Calculations on Rh in an interstitial position (Rh$_{i}$) in beta-Si$_3$N$_4$ (charge 0, spin 1/2, about C1 symmetry, nucleus: Rh with 4 N at 2.38 to 2.58 Å and 2 Si at 2.52 to 2.72 Å, part of the defect and with the most spin) with r²SCAN on HSE06 geometries (remark: transition-metal guests' couplings missed their lab check; the orbital term is left out, and may be large) yield a Fermi contact hyperfine coupling of ¹⁰³Rh of 107 MHz and an anisotropic ¹⁰³Rh hyperfine constant b (A∥ = a + 2b) of -20.2 MHz.